Computed values

Task: estimate the r2SCAN meta-GGA result for Mg2ZnHgF4 (P2/m) (remark: doubtful).
Answer: mean distance from Hg to its 12 nearest neighbours 3.337 Å and mean distance from Zn to its 12 nearest neighbours 3.336 Å